{"compound": "TaInB₄", "space_group": "Pmmm", "method": "r²SCAN+SOC", "remark": "doubtful: it includes the strain energy of another functional's geometry", "E_form [eV/atom]": 0.14}
{"compound": "Ca₂Ru₂N₃F₃", "space_group": "Fmm2", "method": "AM05", "remark": "doubtful: it includes the strain energy of another functional's geometry", "E_form [eV/atom]": -1.20}
{"compound": "Sr₂ScNbO₆", "space_group": "P4/mmm", "method": "MACE-MPA-0 (machine-learned potential)", "E_form [eV/atom]": -3.18}
{"compound": "ordered Zr₀.₅Ti₀.₅Ir₂", "space_group": "F4̄3m", "method": "DFT-PBEsol", "E_form [eV/atom]": -0.53}
{"compound": "Cr3Ge", "space_group": "Pm-3m", "method": "PET-OMat-S (machine-learned potential)", "E_form [eV/atom]": 0.11}
{"compound": "Ti₃CN₂", "space_group": "P3̄m1", "method": "PW91", "remark": "doubtful: it includes the strain energy of another functional's geometry", "E_form [eV/atom]": -1.67}
{"compound": "CsTiOSe", "space_group": "Pmm2", "method": "DFT-r2SCAN", "remark": "doubtful: it includes the strain energy of another functional's geometry", "E_form [eV/atom]": -1.74}
{"compound": "Mn₃Sn", "space_group": "P6₃/mmc", "system": "FM spin arrangement", "method": "DFT-PBEsol", "E_form [eV/atom]": 0.12}
{"compound": "W₃ReS₅Se₃", "space_group": "P3m1", "method": "DFT-r2SCAN", "remark": "doubtful: it includes the strain energy of another functional's geometry", "E_form [eV/atom]": -0.64}
{"compound": "niobium disilicide (NbSi₂)", "space_group": "P6/mmm", "measured": "NbSi2 (P6222): formation enthalpy = -138 kJ/mol (298 K)", "method": "r²SCAN+rVV10", "remark": "doubtful: it includes the strain energy of another functional's geometry", "E_form [eV/atom]": -0.03}
{"compound": "Cs₄TiGeCl₁₂", "space_group": "R3̄m", "method": "DFT-PBE", "E_form [eV/atom]": -1.68}
{"compound": "technetium mononitride (TcN)", "space_group": "P6₃/mmc", "method": "vdW-DF2", "E_form [eV/atom]": -0.03}
{"compound": "WCo", "space_group": "R3̄m", "method": "SevenNet-l3i5 (machine-learned potential)", "E_form [eV/atom]": 0.07}
{"compound": "Ga7AlP3As5", "space_group": "Cm", "method": "DFT (LDA)", "remark": "doubtful: it includes the strain energy of another functional's geometry", "E_form [eV/atom]": -0.36}
{"compound": "titanium dioxide (TiO₂)", "space_group": "P4₂/nmc", "measured": "TiO2 (phase not stated): formation enthalpy = -944 kJ/mol (298 K)", "method": "AM05", "E_form [eV/atom]": -3.04}
{"compound": "BiSbS₃", "space_group": "R3m", "method": "PBE+D3(BJ)", "E_form [eV/atom]": -0.41}
{"compound": "VWCAs", "space_group": "R3m", "method": "r²SCAN+rVV10", "remark": "doubtful: it includes the strain energy of another functional's geometry", "E_form [eV/atom]": -0.24}
{"compound": "RhCo", "space_group": "R3̄m", "method": "rSCAN", "remark": "doubtful: it includes the strain energy of another functional's geometry", "E_form [eV/atom]": 0.03}
{"compound": "Sr₂SnTiO₆", "space_group": "I4/m", "method": "SevenNet-l3i5 (machine-learned potential)", "E_form [eV/atom]": -2.68}
{"compound": "GeSi3O8", "space_group": "P321", "system": "P321 order with 12% unlike pairs", "method": "MACE-MPA-0+D3(BJ) (machine-learned potential)", "E_form [eV/atom]": -2.67}
{"compound": "cesium lead iodide dibromide (CsPbIBr₂)", "space_group": "P4/mmm", "method": "AM05", "E_form [eV/atom]": -1.40}
{"compound": "ScAl", "space_group": "Fd3̄m", "method": "PET-OMat-S (machine-learned potential)", "E_form [eV/atom]": -0.06}
{"compound": "SnCd₃Zn₂O₆", "space_group": "P3m1", "method": "DFT-PBE", "E_form [eV/atom]": -1.08}
{"compound": "zirconium silicate (ZrSiO₄)", "space_group": "P2₁/c", "measured": "ZrSiO4 (phase not stated): formation enthalpy = -2033.4 kJ/mol (298 K)", "method": "DFT-r2SCAN", "E_form [eV/atom]": -3.18}